trigonal W2TeS3 (space group P3m1) | r2SCAN+rVV10 | shear modulus: 41 GPa | Young's modulus: 100 GPa
orthorhombic Fe2Sc3Si3 (space group Cmcm) | r2SCAN | shear modulus: 85 GPa | Young's modulus: 203 GPa
monoclinic Al3Fe7 (space group C2/m) | r2SCAN | shear modulus: 58 GPa | Young's modulus: 155 GPa
Ta2BC (space group Pmmn) | r2SCAN | shear modulus: 210 GPa | Young's modulus: 515 GPa